Simulation summary

At the PBE0-D3(BJ)//ωB97X-D3(BJ) level, the gas-phase dissociation ScMe2(OH) → ScMe2 + OH (remark: not checked against measurements) shows a dissociation energy at 0 K of 5.33 eV.
At the r2SCAN-D4//ωB97X-D3(BJ) level, gas-phase (CF$_{3}$)$_{2}$CHOH fragmenting into (CF$_{3}$)$_{2}$COH and atomic hydrogen (parent molecule: hexafluoroisopropanol) (remark: not checked against measurements) shows a dissociation energy at 0 K of 3.82 eV.
According to r2SCAN-D4//ωB97X-D3(BJ), the gas-phase dissociation AlMe2(NMe2) → AlMe(NMe2) + CH3 (remark: not checked against measurements) has a dissociation energy at 0 K of 3.28 eV.
At the PBE0-D3(BJ)//ωB97X-D3(BJ) level, the gas-phase dissociation SiMe3Cl → SiMe3 + Cl (remark: not checked against measurements) shows a dissociation energy at 0 K of 4.95 eV.
At the ωB97M-V//ωB97X-D3(BJ) level, the gas-phase dissociation ScCl3(NCMe) → ScCl3 + MeCN (NCMe: acetonitrile) (remark: not checked against measurements) shows a dissociation energy at 0 K of 1.37 eV.
According to r2SCAN-D4//ωB97X-D3(BJ), the gas-phase dissociation SnMe3(OH) → SnMe2(OH) + CH3 (remark: not checked against measurements) has a dissociation energy at 0 K of 2.62 eV.
At the PBE0-D3(BJ)//ωB97X-D3(BJ) level, the gas-phase dissociation AlMe(NHMe) → AlMe + NHMe (remark: not checked against measurements) shows a dissociation energy at 0 K of 2.69 eV.
At the ωB97M-V//ωB97X-D3(BJ) level, BCl$_{3}$(PH$_{3}$)(g) dissociating to BCl$_{3}$(g) and PH$_{3}$(g) (remark: not checked against measurements) shows a dissociation energy at 0 K of 0.16 eV.
At the ωB97M-V//ωB97X-D3(BJ) level, the gas-phase dissociation SiMe(OEt)2 → Si(OEt)2 + CH3 (remark: not checked against measurements) shows a dissociation energy at 0 K of 1.57 eV.
At the PBE0-D3(BJ)//ωB97X-D3(BJ) level, gas-phase NbCl$_{3}$ fragmenting into NbCl$_{2}$ and atomic chlorine (remark: not checked against measurements) shows a dissociation energy at 0 K of 4.29 eV.
According to r2SCAN-D4//ωB97X-D3(BJ), the gas-phase dissociation ZrCl3(OMe) → ZrCl2(OMe) + Cl (remark: not checked against measurements) has a dissociation energy at 0 K of 5.03 eV.
At the PBE0-D3(BJ)//ωB97X-D3(BJ) level, F atom loss from gaseous RuF2(CO)4 to form RuF(CO)4 (remark: not checked against measurements) shows a dissociation energy at 0 K of 3.75 eV.